| Compound | Symmetry | Functional | Result |
|---|---|---|---|
| Ca3SeO6 | #148 | r2SCAN | electron Fröhlich parameter αe 2.34; polaronic binding energy of a conduction electron 178 meV; effective mass of the electron polaron 1.2 m0; dimensionless Fröhlich hole–phonon coupling constant 5.63; mean longitudinal optical phonon energy 74 meV |
| Sc2Al | #194 | r2SCAN | avg. on-site spring constant k of Sc 89 N/m; avg. on-site spring constant k of Al 91 N/m |